Task: estimate the r2SCAN+rVV10 result for pseudomorphic Ir on Zn(0001).
Answer: lattice mismatch strain with respect to the film's own fcc (111) (positive for a film in tension) -4.3 %

Q: What does r2SCAN+rVV10 give for Re grown pseudomorphically on V(100)?
A: The film strain from lattice misfit, bcc (100) at the same volume per atom as the unstrained state (positive for tension) is -3.4 %.

Task: estimate the r2SCAN+rVV10 result for Ag grown pseudomorphically on Pd(110).
Answer: lattice mismatch strain with respect to the film's own fcc (110) (positive for a film in tension) -4.6 %

Task: estimate the r2SCAN+rVV10 result for Rh grown pseudomorphically on Au(100).
Answer: lattice mismatch strain with respect to the film's own fcc (100) (positive for a film in tension) 8.2 % and film strain from lattice misfit, bcc (100) at the same volume per atom as the unstrained state (positive for tension) -3.6 %

Task: estimate the r2SCAN+rVV10 result for Os grown pseudomorphically on W(100).
Answer: film strain from lattice misfit, bcc (100) at the same volume per atom as the unstrained state (positive for tension) 4.3 %

Q: What does r2SCAN+rVV10 give for Os grown pseudomorphically on Zr(0001)?
A: The epitaxial strain vs. relaxed hcp (0001) of the film material (tension > 0) is 18.4 %.

Q: What does r2SCAN+rVV10 give for Ta grown pseudomorphically on Pd(110)?
A: The equi-biaxial in-plane strain referenced to volume-matched fcc (110) (positive = tensile) is -6.3 %.

Q: What does r2SCAN+rVV10 give for V grown pseudomorphically on Pd(100)?
A: The biaxial misfit strain relative to the film's own bcc (100) plane (tensile positive) is -7.5 % and the equi-biaxial in-plane strain referenced to volume-matched fcc (100) (positive = tensile) is 3.8 %.

Q: What does r2SCAN+rVV10 give for Zn grown pseudomorphically on Mo(100)?
A: The film strain from lattice misfit, bcc (100) at the same volume per atom as the unstrained state (positive for tension) is 3.0 %.

Task: estimate the r2SCAN+rVV10 result for Co grown pseudomorphically on Pd(100).
Answer: film strain from lattice misfit, bcc (100) at the same volume per atom as the unstrained state (positive for tension) -0.4 %

Q: What does r2SCAN+rVV10 give for pseudomorphic Rh on bare TiN(111), ending in Ti?
A: The lattice mismatch strain with respect to the film's own fcc (111) (positive for a film in tension) is 11.5 %.

Q: What does r2SCAN+rVV10 give for pseudomorphic Ni on bare TiN(100)?
A: The lattice mismatch strain with respect to the film's own fcc (100) (positive for a film in tension) is 21.9 % and the film strain from lattice misfit, bcc (100) at the same volume per atom as the unstrained state (positive for tension) is 8.6 %.

Task: estimate the r2SCAN+rVV10 result for Fe grown pseudomorphically on Mo(110).
Answer: biaxial misfit strain relative to the film's own bcc (110) plane (tensile positive) 10.1 %

Q: What does r2SCAN+rVV10 give for Zn grown pseudomorphically on Cu(110)?
A: The equi-biaxial in-plane strain referenced to volume-matched fcc (110) (positive = tensile) is -7.4 %.

Q: What does r2SCAN+rVV10 give for a coherently strained Au film on bare TiC(100)?
A: The lattice mismatch strain with respect to the film's own fcc (100) (positive for a film in tension) is 5.4 %.

Q: What does r2SCAN+rVV10 give for Cu grown pseudomorphically on Ag(111)?
A: The lattice mismatch strain with respect to the film's own fcc (111) (positive for a film in tension) is 14.5 %.